First-principles data

| crystal | symmetry | functional | net magnetic moment [μB/atom] |
|---|---|---|---|
| nickel telluride (Ni₂Te) | P4/nmm | DFT-r2SCAN | 0.00 |
| Pd3Au8In | P3m1 | DFT-r2SCAN | 0.00 |